Computed values

YNi11Si (No. 12)
functional: r²SCAN
Drude plasma frequency: 3.31 eV
rms Fermi velocity ⟨v_F²⟩^(1/2): 2.21 ×10⁵ m/s
electrical resistivity times electron MFP: 13.4 ×10⁻¹⁶ Ω m²
minimum plasma frequency: 2.96 eV
maximum plasma frequency: 3.49 eV
resistivity × MFP along the best axis: 11.4 ×10⁻¹⁶ Ω m²

PbRhH2F8 (No. 12)
functional: r2SCAN+rVV10
conduction-band effective mass: 18.00 m_0

SrCaMnTiO6 (No. 28)
functional: r2SCAN+U
hole mass along the a-axis: 1.1 m_0
hole eff. mass (b direction): 1.2 m_0

LiYPtGe2 (No. 119)
functional: r²SCAN
Li-site Vzz: 0.02 ×10²¹ V/m²
Y-site Vzz: 0.93 ×10²¹ V/m²
yttrium electric field gradient (EFG) asymmetry parameter: 0.00
Ge-site Vzz: 4.11 ×10²¹ V/m²
germanium electric field gradient (EFG) asymmetry parameter: 0.83
magnitude of the Ge quadrupole coupling constant: 19.5 MHz

Cs2AcF6 (No. 189)
functional: r²SCAN
ΔHf: -3.3 eV atom⁻¹

NaLiRhF5 (No. 15)
functional: r²SCAN
nearest-neighbour Li–F distance: 1.82 angstrom
nearest-neighbour Rh–F distance: 1.98 angstrom
nearest-neighbour Na–F distance: 2.29 angstrom

Sn2GeS4 (No. 8)
functional: r2SCAN+rVV10
ΔE(VB1–VB2): 1.68 eV

Zn11Sn (No. 141)
functional: r²SCAN
Drude plasma frequency: 5.06 eV
rms Fermi velocity ⟨v_F²⟩^(1/2): 8.20 ×10⁵ m/s
electrical resistivity times electron MFP: 17.6 ×10⁻¹⁶ Ω m²
minimum plasma frequency: 4.92 eV
maximum plasma frequency: 5.34 eV
resistivity × MFP along the best axis: 16.2 ×10⁻¹⁶ Ω m²